hexagonal Rh1 Sc6 Te2(10-10) (space group P-62m) was studied in DFT (r2SCAN), where its surface energy equals 0.77 J/m². Within DFT (r2SCAN), orthorhombic Ca1 Ga2 Te4 (space group Cccm) is found to have a formation energy of -0.81 eV per atom. orthorhombic Hg3 Sn3 Th2 (space group Pmmm) was studied in DFT (r2SCAN), where its net magnetic moment equals 0.00 μB per atom. Within hybrid DFT (HSE06), Zn3SeS2 (space group Cc) is found to have a lattice thermal conductivity in its best direction at 300 K by the Boltzmann equation in HSE06 of 19.15 W/(m K). B2 SrO(1 0 0) was studied in DFT (r2SCAN) (remark: perhaps lowered by a distortion), where its surface energy equals 0.62 J/m². monoclinic B4 C1 (space group Cm) was studied in hybrid DFT (HSE06), where its calculated band gap equals 3.80 eV. Experimentally, B4 C1 (R-3m) has a band gap of 2.09 eV (boron carbide, exact stoichiometry not stated; later revised value). Within r²SCAN+U+rVV10, monoclinic Br6 Sr2 V1 (space group C2/m) is found to have a calculated band gap of 3.00 eV. Within DFT (r2SCAN), InSn2Br5 (space group I4/mcm) is found to have an electronic permittivity by r2SCAN of 6.01. monoclinic Cu1 Ga1 Te3 Zn1 (space group Cm) (temperature: 300, grain: 20, mass of: Te, mass: 79.0) was studied in Boltzmann equation in the hybrid HSE06, with Te's mass set to 79, where its mean lattice thermal conductivity in grains of 20 nm at 300 K by the Boltzmann equation in HSE06, with one element's mass changed equals 1.93 W/(m K). Within r²SCAN+rVV10, triclinic Au1 O3 Se1 (space group P-1) is found to have a lattice thermal conductivity along a at 300 K by the Boltzmann equation in r2SCAN of 4.88 W/(m K), a lattice thermal conductivity along b at 300 K by the Boltzmann equation in r2SCAN of 1.64 W/(m K), a lattice thermal conductivity along c at 300 K by the Boltzmann equation in r2SCAN of 3.30 W/(m K), a free path beyond which half of the heat is carried at 300 K by the Boltzmann equation in r2SCAN of 11.7 nm, a mean lattice thermal conductivity with one isotope of each element at 300 K by the Boltzmann equation in r2SCAN of 3.41 W/(m K) and a share of the heat-carrying phonons' scattering that is by four-phonon collisions at 300 K by the Boltzmann equation in r2SCAN of 13.0 %. Within DFT (r2SCAN), cubic Gd3 O12 Sc5 (space group Ia-3d) is found to have a formation energy of -3.72 eV per atom. orthorhombic Bi3 Pd2 Sr3 (space group Cmcm) was studied in r²SCAN+rVV10, where its volume equals 28.5 Å³ per atom.